r²SCAN+U+rVV10 run on Cu2B2O5 (P-1) finished: compression modulus = 98 GPa
r2SCAN run on PtTaSi (Pnma, #62) finished: compression modulus = 240 GPa
r²SCAN+D4 run on AlS (P63/mmc) finished: compression modulus = 33 GPa
r2SCAN run on IrSiTe (Pbca) finished: compression modulus = 146 GPa
r2SCAN run on TiO2 (Pbcn) finished: compression modulus = 209 GPa; vs experimental value: TiO2 (rutile, P42/mnm): bulk modulus = 206 GPa
r²SCAN+U run on W2Y5O12 (C2/m, #12) finished: compression modulus = 173 GPa
r2SCAN run on Mg21Ti6O26 (Fm-3m) finished: compression modulus = 175 GPa
r2SCAN run on Ba2ZnO3 (Imm2) finished: compression modulus = 77 GPa
LDA run on BiNi (Cmcm, #63) finished: compression modulus = 114 GPa
r²SCAN+U run on MnMg20CuO24 (P2/m, #10) finished: compression modulus = 155 GPa
r2SCAN run on NaTa7Nb2W4Se2 (P4/mmm) finished: compression modulus = 146 GPa
r²SCAN+rVV10 run on CsRb2CaH5 (Immm) finished: compression modulus = 17 GPa
r²SCAN+rVV10 run on In2BeS4 (I-4, #82) finished: compression modulus = 48 GPa
r2SCAN run on Fe4SiSb2 (I4/mcm, #140) finished: compression modulus = 93 GPa
r2SCAN run on AlCoMn2C (P4/mmm, #123) finished: compression modulus = 138 GPa
r2SCAN run on Hf5Si3 (Pnma, #62) finished: compression modulus = 144 GPa
r2SCAN run on ZrCe2O6 (P2_1/m, #11) finished: compression modulus = 169 GPa
r2SCAN run on TaTi3Ba2As4O2 (Cmmm, #65) finished: compression modulus = 82 GPa
r²SCAN+rVV10 run on Bi2Sb2Te3 (R-3m, #166) finished: compression modulus = 35 GPa
r2SCAN run on AuLaO (P4/nmm, #129) finished: compression modulus = 79 GPa
r2SCAN run on Y4Gd3CaN8 (I4/mmm, #139) finished: compression modulus = 155 GPa
r2SCAN run on Ca10CO27P6 (P1, #1) finished: compression modulus = 87 GPa
r2SCAN run on Sn2AlCuAs4 (I-42m, #121) finished: compression modulus = 66 GPa
r2SCAN run on W7Sc2 (I4/mmm, #139) finished: compression modulus = 167 GPa